Relaxed structures from a DFT study of the reaction AsH2* → AsH* + H* (decomposition of an adsorbed fragment; the group's H moves to a surface Ge atom that is bonded to its site, and its As atom bonds to a surface Ge atom that is bonded to its site) at neighbouring atoms of two dimers in one row (Ge-AsH2 and Ge-H) on otherwise clean Ge(001)-2×1

They can include metastable forms and reference structures, such as a clean host or a free molecule. Learned potentials proposed many of the starting structures, and made any amorphous part.

A slab (AsGe112H35), relaxed in r2SCAN+rVV10 with the first 64 atoms held:
148
Lattice="16.001 0 0 0 16.001 0 0 0 25" pbc="T T F"
H 2 0.829 6
H 6 0.829 6
H 10.001 0.829 6
H 14.001 0.829 6
H 2 3.171 6
H 6 3.171 6
H 10.001 3.171 6
H 14.001 3.171 6
H 2 4.829 6
H 6 4.829 6
H 10.001 4.829 6
H 14.001 4.829 6
H 2 7.171 6
H 6 7.171 6
H 10.001 7.171 6
H 14.001 7.171 6
H 2 8.83 6
H 6 8.83 6
H 10.001 8.83 6
H 14.001 8.83 6
H 2 11.172 6
H 6 11.172 6
H 10.001 11.172 6
H 14.001 11.172 6
H 2 12.83 6
H 6 12.83 6
H 10.001 12.83 6
H 14.001 12.83 6
H 2 15.172 6
H 6 15.172 6
H 10.001 15.172 6
H 14.001 15.172 6
Ge 2 2 7
Ge 6 2 7
Ge 10.001 2 7
Ge 14.001 2 7
Ge 2 6 7
Ge 6 6 7
Ge 10.001 6 7
Ge 14.001 6 7
Ge 2 10.001 7
Ge 6 10.001 7
Ge 10.001 10.001 7
Ge 14.001 10.001 7
Ge 2 14.001 7
Ge 6 14.001 7
Ge 10.001 14.001 7
Ge 14.001 14.001 7
Ge 0 2 8.414
Ge 4 2 8.414
Ge 8.001 2 8.414
Ge 12.001 2 8.414
Ge 0 6 8.414
Ge 4 6 8.414
Ge 8.001 6 8.414
Ge 12.001 6 8.414
Ge 0 10.001 8.414
Ge 4 10.001 8.414
Ge 8.001 10.001 8.414
Ge 12.001 10.001 8.414
Ge 0 14.001 8.414
Ge 4 14.001 8.414
Ge 8.001 14.001 8.414
Ge 12.001 14.001 8.414
Ge 4.058 0 9.821
Ge 7.996 0 9.83
Ge 12.054 0 9.838
Ge 15.968 0 9.839
Ge 4.01 3.995 9.819
Ge 7.957 4.011 9.833
Ge 12.026 4.008 9.833
Ge 15.95 3.994 9.81
Ge 4.046 8 9.815
Ge 7.972 8 9.818
Ge 12.049 7.999 9.827
Ge 15.978 8 9.823
Ge 4.012 12.004 9.82
Ge 7.956 11.993 9.83
Ge 12.025 11.995 9.83
Ge 15.948 12.007 9.811
Ge 2.028 0 11.141
Ge 1.97 3.993 11.144
Ge 2.021 8.001 11.143
Ge 10.008 8.003 11.148
Ge 1.969 12.006 11.144
Ge 10.026 0.002 11.168
Ge 9.988 3.982 11.176
Ge 9.986 12.027 11.166
Ge 5.974 3.975 11.309
Ge 13.999 3.957 11.312
Ge 6.013 8 11.31
Ge 14.015 7.999 11.327
Ge 5.975 12.021 11.309
Ge 13.996 12.038 11.314
Ge 6.03 15.998 11.317
Ge 14.01 15.998 11.363
Ge 2 1.995 12.539
Ge 1.999 5.999 12.525
Ge 2.001 10.002 12.528
Ge 10.017 9.974 12.539
Ge 1.999 14.004 12.537
Ge 10.057 1.998 12.562
Ge 10.011 6.047 12.562
Ge 10.06 14.006 12.56
Ge 5.957 5.98 12.739
Ge 14.026 5.965 12.737
Ge 5.965 10.018 12.743
Ge 14.021 10.029 12.738
Ge 6.008 1.988 12.787
Ge 13.954 1.994 12.831
Ge 6.008 14.008 12.788
Ge 13.951 14 12.835
Ge 8.062 10.125 14.049
Ge 3.922 1.863 14.129
Ge 8.111 2.041 14.107
Ge 0.074 2.122 14.119
Ge 11.963 5.761 14.083
Ge 0.084 5.854 14.116
Ge 8.043 5.858 14.059
Ge 3.903 6.119 14.12
Ge 3.908 9.88 14.122
Ge 0.082 10.14 14.115
Ge 11.952 10.219 14.078
Ge 0.074 13.872 14.119
Ge 8.112 13.946 14.106
Ge 3.919 14.136 14.128
Ge 11.872 2.017 14.197
Ge 11.868 13.975 14.204
Ge 3.012 3.986 14.912
Ge 0.967 7.998 14.889
Ge 3.012 12.011 14.912
Ge 0.981 15.997 14.913
Ge 9.131 15.993 14.949
Ge 11.662 7.995 15.008
Ge 8.435 7.995 15.126
Ge 8.902 3.977 15.397
Ge 8.901 12.008 15.396
Ge 0.62 3.987 15.736
Ge 3.367 7.999 15.726
Ge 0.621 12.006 15.735
Ge 3.377 15.999 15.744
Ge 11.486 15.999 15.673
Ge 11.442 3.964 15.751
Ge 11.442 12.018 15.753
H 8.128 4.019 16.733
H 8.118 11.965 16.726
As 10.085 8.04 16.872
H 10.088 6.514 16.974

A slab (AsGe112H35), relaxed in r2SCAN+rVV10 with the first 64 atoms held:
148
Lattice="16.001 0 0 0 16.001 0 0 0 25" pbc="T T F"
H 2 0.829 6
H 6 0.829 6
H 10.001 0.829 6
H 14.001 0.829 6
H 2 3.171 6
H 6 3.171 6
H 10.001 3.171 6
H 14.001 3.171 6
H 2 4.829 6
H 6 4.829 6
H 10.001 4.829 6
H 14.001 4.829 6
H 2 7.171 6
H 6 7.171 6
H 10.001 7.171 6
H 14.001 7.171 6
H 2 8.83 6
H 6 8.83 6
H 10.001 8.83 6
H 14.001 8.83 6
H 2 11.172 6
H 6 11.172 6
H 10.001 11.172 6
H 14.001 11.172 6
H 2 12.83 6
H 6 12.83 6
H 10.001 12.83 6
H 14.001 12.83 6
H 2 15.172 6
H 6 15.172 6
H 10.001 15.172 6
H 14.001 15.172 6
Ge 2 2 7
Ge 6 2 7
Ge 10.001 2 7
Ge 14.001 2 7
Ge 2 6 7
Ge 6 6 7
Ge 10.001 6 7
Ge 14.001 6 7
Ge 2 10.001 7
Ge 6 10.001 7
Ge 10.001 10.001 7
Ge 14.001 10.001 7
Ge 2 14.001 7
Ge 6 14.001 7
Ge 10.001 14.001 7
Ge 14.001 14.001 7
Ge 0 2 8.414
Ge 4 2 8.414
Ge 8.001 2 8.414
Ge 12.001 2 8.414
Ge 0 6 8.414
Ge 4 6 8.414
Ge 8.001 6 8.414
Ge 12.001 6 8.414
Ge 0 10.001 8.414
Ge 4 10.001 8.414
Ge 8.001 10.001 8.414
Ge 12.001 10.001 8.414
Ge 0 14.001 8.414
Ge 4 14.001 8.414
Ge 8.001 14.001 8.414
Ge 12.001 14.001 8.414
Ge 4.057 0.001 9.821
Ge 7.986 0.003 9.821
Ge 12.056 0.002 9.826
Ge 15.981 -0.001 9.828
Ge 4.018 4 9.825
Ge 7.943 3.997 9.821
Ge 12.017 3.994 9.815
Ge 15.945 3.999 9.82
Ge 4.064 8 9.828
Ge 7.992 7.998 9.83
Ge 12.036 8 9.833
Ge 15.983 8.002 9.829
Ge 4.015 12.001 9.824
Ge 7.951 12.003 9.817
Ge 12.023 12.005 9.813
Ge 15.942 12.002 9.822
Ge 2.028 0.001 11.145
Ge 1.972 4.002 11.144
Ge 9.979 3.993 11.133
Ge 2.03 8.002 11.146
Ge 1.97 12.002 11.146
Ge 9.986 12.007 11.126
Ge 10.023 15.998 11.148
Ge 10.015 7.998 11.185
Ge 6.027 0.007 11.32
Ge 5.977 4.004 11.33
Ge 13.975 3.991 11.316
Ge 6.034 7.995 11.336
Ge 14.011 8.008 11.326
Ge 5.982 11.999 11.316
Ge 13.975 12.012 11.325
Ge 14.022 15.995 11.335
Ge 1.999 2.002 12.533
Ge 9.999 2.001 12.535
Ge 2.001 6 12.535
Ge 9.971 5.967 12.537
Ge 2 10.002 12.537
Ge 9.999 10.026 12.516
Ge 1.999 14.002 12.536
Ge 10.034 14 12.506
Ge 5.996 2.001 12.788
Ge 14.005 2 12.788
Ge 6.012 5.993 12.807
Ge 14.024 5.993 12.768
Ge 5.996 10.01 12.785
Ge 14.006 10.01 12.785
Ge 5.984 14.003 12.768
Ge 13.983 14.002 12.808
Ge 3.911 1.875 14.128
Ge 11.918 1.85 14.13
Ge 0.088 2.126 14.129
Ge 8.079 2.15 14.135
Ge 8.109 5.848 14.133
Ge 0.092 5.868 14.132
Ge 11.926 5.972 14.086
Ge 3.917 6.131 14.129
Ge 3.915 9.873 14.131
Ge 8.111 10.047 14.073
Ge 0.086 10.132 14.131
Ge 11.889 10.056 14.071
Ge 0.081 13.869 14.128
Ge 8.098 13.99 14.057
Ge 3.912 14.132 14.132
Ge 11.872 14.102 14.116
Ge 9.047 0.059 14.926
Ge 3.013 4.005 14.919
Ge 0.986 8.002 14.918
Ge 3.015 12.002 14.92
Ge 0.986 15.995 14.916
Ge 10.958 3.923 14.97
Ge 8.707 7.972 15.193
Ge 11.19 8.01 15.192
Ge 11.279 12.057 15.335
Ge 8.788 12.026 15.351
Ge 3.377 0.005 15.743
Ge 0.621 3.995 15.746
Ge 3.378 8.001 15.744
Ge 0.624 12.003 15.745
Ge 11.423 15.978 15.738
Ge 8.571 3.998 15.776
H 8.219 12.05 16.779
H 11.784 12.018 16.787
As 9.968 8.084 17.333
H 9.961 6.559 17.406
